Calculated properties

| Formula | Functional | Remark | Result |
|---|---|---|---|
| film of TiS3(001) on HfO2(001) [Pbca] | r²SCAN+rVV10 | - | work of separation 0.33 J/m²; shortest distance across 2.94 Å; interface dipole -0.42 eV |
| largely disordered Lu3Zn/amorphous Al2O3 gate stack | r²SCAN | a learned potential made the glass; this method failed its lab check | effective work function 3.138 eV |